Task: estimate the optB88-vdW//rev-vdW-DF2 result for the decomposition of surface-bound SiH4 to surface-bound SiH3 and H on Ru(0001) with 6.9 coadsorbed Cl atoms per nm² (simulation cell of 1.02 nm² in the surface plane) (remark: the same calculation in rev-vdW-DF2 missed its lab check on clean surfaces' barriers; any barrier to entering the layer is left out).
Answer: transition-state energy relative to the gas-phase reactant -0.68 eV

Q: What does RPBE//rev-vdW-DF2 give for the reaction N2O* → NO* + N* on Ir(111) precovered with 1.9 (EtCp) per nm² (1.61 nm² cell)?
A: The transition-state energy relative to the gas-phase reactant is 0.90 eV.

Task: estimate the rev-vdW-DF2 result for the reaction CH3OH* → CH3O* + H* on Mo(110) with 1.1 toluene per nm² preadsorbed (simulation cell of 1.75 nm² in the surface plane) (remark: this method missed its lab check on clean surfaces' barriers; any barrier to entering the layer is left out).
Answer: transition-state energy relative to the gas-phase reactant -0.51 eV

Task: estimate the rev-vdW-DF2 result for the reaction CH3CH2I* → CH2CH2I* + H* on Rh(111) precovered with 9.9 F per nm² (1.01 nm² cell) (remark: this method missed its lab check on clean surfaces' barriers; the barrier may be too high, as the path starts above the reactants' lowest state; any barrier to entering the layer is left out).
Answer: transition-state energy relative to the gas-phase reactant -0.69 eV